DFT results

With r2SCAN, we obtain for ordered Na0.8Li0.2Br (space group No. 139) a conduction-band effective mass of 0.34 m0.
With PBE, we obtain for YSc2In2N5 (space group No. 71) (ε_biax = +2% in the (100) plane, all other strains zero) a conduction-band effective mass of 0.40 m0.
With r2SCAN, we obtain for HfPtS4 (space group No. 12) a conduction-band effective mass of 0.40 m0.
Calculations on Sr2LaRuO6 (space group No. 148) with vdW-DF yield a conduction-band effective mass of 0.82 m0.